Calculated properties

[EV93] In4CuPd (No. 97), (100)-oriented surface, 9.9 Å thick film: work function = 3.28 eV
[DFT (r2SCAN)] Cd3ZnS3Te (P3m1), neutral Te-on-S antisite (next to 4 Cd), 32-atom cell, from the pure elements: formation energy = 0.84 eV
[DFT (r2SCAN)] A15 SnTa3, Mn atom occupying a Sn lattice site, 1-in-8 replacement: substitution energy = 0.96 eV
[r2SCAN+rVV10] AgKCsSb (No. 11), neutral Sb self-interstitial, 32-atom cell, μi = μi(pure element): formation energy = 1.17 eV
[DFT (PBEsol)] In4Sn4BiSb3 (P-43m): volume = 31.5 Å³/atom
[rev-vdW-DF2] ZrSHCl (No. 160): formation energy = -1.48 eV/atom
[DFT (r2SCAN)] C54 Al2Ru, vanadium atom occupying a Ru lattice site, 1-in-8 replacement: net spin moment of the cell = 2.969 μB, largest spin moment on one atom = 2.099 μB
[optB86b-vdW] Sn3GeO5 (No. 4), neutral O monovacancy (site 2 of 5), 36-atom cell, μi = μi(pure element) (remark: doubtful: it includes the strain energy of another functional's geometry): formation energy = 3.28 eV